First-principles data

V_O near the a-SiO2/1L-MoS2 interface, distance to interface 2 = 3.2 Å, in a-SiO2, Si coordination number 2 by TASK (remark: one site in one model; one charge is only metastable; the same calculation in HSE06 missed its lab check) → Fermi level at the +1/0 charge-state crossover, relative to the monolayer MoS2 VBM -1.24 eV
clean Si-Co-Si trilayer-terminated CoSi2(111), Cl atom (in Cl5W; bonded to W; Cl-W 2.27 Å; one of 2 alike) of reacted WCl6 (split into Cl5W (on Co and Si) and Cl (on Si)), adsorption density 0.91 nm⁻² by PBEsol ΔSCF on r2SCAN+rVV10 geometries (remark: its lab check passed, but had no case like this; other products may be lower) → Cl 2p3/2 core-level binding energy (CLBE, Fermi-level reference, aligned to one measured peak) 198.13 eV
nitrogen vacancy near the interface of (0001)-oriented GaN with Al2SiO5, 6.1 Å into the GaN from interface 2 (N-face (000-1) GaN against Al2SiO5), site bonded to 4 Ga by TASK (remark: one site in one model; shallow levels aren't counted) → equilibrium trap charge state with the Fermi level at E_v of GaN 3 e, favored charge state under n-type-limit conditions, E_F = E_C of GaN -1 e
clean α-Al2O3(0001) slab, Cl atom (bonded to Al of the surface) of the adsorbed product of the step SiCl3* → SiCl2* + Cl* (earlier: Si2Cl6 dissociates at its bond to SiCl3; SiCl3 = trichlorosilyl), adsorption density 0.73 nm⁻² by r2SCAN on r2SCAN+rVV10 geometries (remark: the product may have lower forms) → ground-state Bader charge of Cl -0.81 e, Bader charge on core-ionised Cl, counting the hole's positive charge 0.03 e, number of electrons gained by the adsorbate on core-hole formation from Bader analysis, which overestimates the charge transfer 0.16
the reaction TiCpCl3* → Ti(cyclo[CCHCHCHCH])Cl3* + H* on Al-terminated Al3Ti(110) precovered with 8.6 Cl per nm², 1.4 nm² cell by rev-vdW-DF2 (remark: this method missed its lab check on clean surfaces' barriers; the surface itself rearranges; the layer rearranges into a higher form than its reference, and a lower one may exist; may include a further rebuilding of the surface; the layer is metastable) → transition-state energy relative to the gas-phase reactant 1.52 eV
aqueous-phase HCl attack that cleaves the Zr–O bond of the Zr-silicate model cluster ZrF3-OSi(OH)3, pathway with the new ligand coordinating to the metal first, 3 additional explicit waters, preformed etchant complex at 1 mol/L by ωB97M-V/SMD//B3LYP-D4 (remark: this method missed its lab check; the metal has fewer neighbors than in many solids, so may react far more easily than its film; the metal may hold too few waters; ωB97M-V's barriers on metals are below measured ones; forms with a further bridge, which can be much lower, were left out) → gas-phase electronic energy component of the Gibbs free energy of activation at 25 °C 46.4 kJ mol⁻¹, continuum solvation term of the activation Gibbs energy ΔG‡ at 25 °C -16.2 kJ mol⁻¹, zero-point correction to the Gibbs free energy barrier at 25 °C 3.4 kJ mol⁻¹, thermal enthalpy correction to ΔG‡ (excluding ZPE) at 25 °C -3.8 kJ mol⁻¹, contribution of the entropy of activation to ΔG‡ at 25 °C (−TΔS‡) 9.3 kJ mol⁻¹
aqueous-phase [Mg(C3H2O4)(OH)(H2O)3]−, octahedral, singlet, ligand bound by 2 carboxyl O; ligand, in any protonation state: malonate by B3LYP-D4/C-PCM with no outer waters → highest vibrational wavenumber in the harmonic approximation 3840 1/cm
amorphous In-Ga-Zn oxide (In:Ga:Zn = 1:1:2), O atom (bonded to 1 In, 1 Ga and 1 Zn; 2.75 Å from the defect) at interstitial H (charge +1; as a hydroxyl; nearest metals Zn at 2.3 Å, Zn at 2.4 Å, Ga at 2.8 Å, Zn at 3.1 Å and Ga at 3.2 Å) by r2SCAN (remark: not checked against measurements; a learned potential made the glass; without the cell's charged background, about 0.2 eV higher per unit of positive charge; with the core hole its sign may differ) → initial-state ΔBE(O 1s) vs. the O mean in the defect-free film 0.24 eV, initial-state O 1s core-level binding energy shift relative to the same atom in the defect-free structure -0.01 eV
hydroxylated (-111) face of monoclinic-phase ZrO2 bearing 4.5 bridging OH groups per square nanometer, surface Zr atom (bonded to 6 O, and to C of the adsorbate; 1.2 Å below the adsorbate-free surface's top heavy atom) beside intact adsorbed MgCp2, adsorption density 0.75 nm⁻² by r2SCAN+rVV10 (remark: partly dissociated, with a bond stretched by over 18%; a bond of the surface opens) → smallest bond length d(Zr–O) 2.05 Å, d_max(Zr–O) 2.25 Å, Zr–C bond length to the adsorbate 2.68 Å
amorphous SiO2 with 4.1 Si-CH3 groups/nm², C atom (in a molecule with no bond to the surface; bonded to 3 H and N; one of 6 alike) of intact adsorbed HfCp(NMe2)3, adsorption density 0.69 nm⁻² by PBEsol ΔSCF on r2SCAN+rVV10 geometries (remark: not checked against measurements; one small patch, and a learned potential made the glass) → C 1s BE shift with respect to C attached to 3 H and one N in the free CpHf(NMe2)3 molecule -0.90 eV
gaseous Si2HCl5, name: pentachlorodisilane by binary-encounter-Bethe (BEB) theory on G0W0 levels//ωB97X-D3(BJ) (remark: not checked against measurements) → energy of the electron-impact ionisation cross-section maximum 68 eV
wurtzite Al0.67Sc0.33N(0001) capacitor with short-circuited Mo(110) electrodes, 8 cation planes thick, ordered alloy with zigzag chains of the rarer cation, bcc Mo strained to fit the film, abrupt single-domain model, with W in place of the metal of the electrode's first plane at its top interface, polarized away from the top interface by LDA on r2SCAN+rVV10 geometries (remark: not checked against measurements) → electric field across the film thickness (negative when opposing the polarisation) 2.1 MV/cm
zirconium-doped wurtzite AlN (6.25% of the cation sites) with 2.08% compensating cation vacancies, (0001) film, 0% biaxial strain, one Al44Zr3N48 SQS, lowest-barrier unconstrained switching path found, 48 f.u. by PBEsol (remark: not checked against measurements) → polarization switching barrier 78.9 meV per formula unit
tungstic oxide in P21/c, interstitial Au (Au_i), under the most favourable growth conditions for the dopant, Δμ_Au = 0 eV relative to the elemental phase by r2SCAN with HSE06 band edges (remark: a lower state may be missing; not checked against measurements) → defect formation energy of the +4 charge state for E_F at the valence band edge -4.35 eV, defect formation energy of the +3 charge state for E_F at the valence band edge -3.64 eV, defect formation energy of the +1 charge state for E_F at the valence band edge 0.01 eV
MgO in Fm-3m, Na on Mg's site next to Ti on Mg's site, charge 0, spin 1/2, about Cs symmetry, nucleus: O with 5 Mg at 2.11 to 2.13 Å and 1 Ti at 2.12 Å, 2.12 Å from the atom with the most spin by HSE06 → ¹⁷O principal hyperfine coupling constant (smallest in magnitude) 4.08 MHz, ¹⁷O A-tensor eigenvalue of intermediate magnitude 4.43 MHz, ¹⁷O HFC principal value A_ii (greatest in magnitude) -5.56 MHz, core correction A_1c to the ¹⁷O Fermi-contact hyperfine coupling 1.44 MHz
hafnium diboride in P6/mmm, vacancy-assisted Co migration, substitutional on the Hf site, paired with V_Hf by r2SCAN → q_Bader(Co) at the transition state 0.32 e, magnetic moment of Co at the transition state 1.77 μ_B, relaxation volume at the saddle point -0.2 Å3, minimum Co-B distance at the transition state 2.22 Å, minimum Co-Hf distance at the transition state 2.56 Å
amorphous In-Zn-O with In:Zn = 1:1, O atom (bonded to 2 In and 2 Zn at 1.97 to 2.32 Å), undefected host, quenched structure no. 5 by LAK on r2SCAN geometries (remark: such values missed their lab check; a learned potential made the glass) → ¹⁷O quadrupolar coupling constant C_Q 2.61 MHz
InSb (F-43m) with B on 3.12% of the In sites (4.5×10²⁰ cm⁻³), periodic array of neutral dopants, at the undoped r2SCAN+rVV10 lattice, no spin-orbit coupling by r2SCAN (remark: not checked against measurements; the doped cell's gap is inverted; the doped cell is a semimetal) → rms electron–defect scattering matrix element of the dopant multiplied by supercell volume Ω, for q = 0.83 Å⁻¹ at 0.74 eV from the conduction band edge 230 eV Å³
amorphous In-Ga-O with In:Ga = 3:1, In atom (bonded to 6 O at 2.04 to 2.33 Å), undefected host, quenched structure no. 6 by r2SCAN with semicore states (remark: such values missed their lab check, which had only other elements; a learned potential made the glass; the sign means little, as η is near 1) → C_Q(¹¹⁵In) 256 MHz
silicon-rich hydrogenated amorphous silicon nitride (SiN:H) with 13% H (modelled as Si52N56H16), reaction Si-H + H2 → Si-H + H2 of one molecule with one Si-H bond, at one 1.48 Å bond picked for a low product, with the attacked Si bonded to 2 H and 2 N, and the leaving H to 1 Si by rev-vdW-DF2 on r2SCAN+rVV10 geometries (remark: the same calculation in r2SCAN+rVV10 missed its lab check on reaction energies; the glass is a bond-switching model; an exchange, so it measures only a rearrangement of the glass) → reaction energy ΔE (from the isolated molecule and bare glass, byproduct released as gas, negative if favorable) 0.00 eV
amorphous Ga-Zn-O with Ga:Zn = 1:5, Zn atom (bonded to 4 O at 1.89 to 2.08 Å), undefected host, quenched structure no. 6 by LAK on r2SCAN geometries (remark: such values missed their lab check; a learned potential made the glass) → ⁶⁷Zn NQCC (C_Q) -26.8 MHz
the reaction CuCl* + H* → Cu* + HCl* on Al/Cu-terminated η2-CuAl(001) (axes b < c < a) by harmonic transition-state theory on r2SCAN+rVV10//rev-vdW-DF2 (remark: the same calculation in rev-vdW-DF2 missed its lab check on barriers; only an estimate, as no saddle converged) → base-10 logarithm of the per-site forward rate constant in s⁻¹ at 200 °C and unit coverages -8.5, base-10 logarithm of the per-site forward rate constant in s⁻¹ at 300 °C and unit coverages -4.5, base-10 logarithm of the per-site forward rate constant in s⁻¹ at 400 °C and unit coverages -1.7, log10(k_rev/s⁻¹) at 300 °C, per site at unit coverages 13.1
amorphous In-Ga oxide (In:Ga = 2:1), O atom (bonded to 1 In and 2 Ga; 3.43 Å from the defect) at an O vacancy holding two H (charge +2; as one H on metal and a hydroxyl; the missing O was bonded to 2 In and 2 Ga; nearest metals Ga at 1.8 Å, Ga at 1.9 Å, In at 2.7 Å, In at 3.2 Å and Ga at 3.5 Å) by HSE06 on r2SCAN geometries (remark: such values missed their lab check; a learned potential made the glass; includes a lasting rearrangement of the glass) → ¹⁷O quadrupolar coupling constant C_Q 5.54 MHz
amorphous InGaZnO4 slab bearing 6.9 OH per square nanometer of surface, band of the antisymmetric deformation of CH3 bonded to C (4 modes per cell) at the reacting site after the step O-AlMe(OiPr)* + H2O → O-Al(OH)(OiPr)* + CH4 (earlier: AlMe2(OiPr) monomer binds at O-H and loses Me as CH4), 1.2 nm² supercell by r2SCAN+rVV10 (remark: such values missed their lab check in r2SCAN+rVV10; one small patch, and a learned potential made the glass; the product may have lower forms) → lowest harmonic frequency in the band 1468 1/cm, ν̃_harm of the band's highest-wavenumber component 1500 1/cm